We ran PBEsol on Ca2Ni6Cu3Ag (space group Imm2) (-0.75% uniaxial strain along [001]) and found that its V/N is 14.1 Å^3/atom.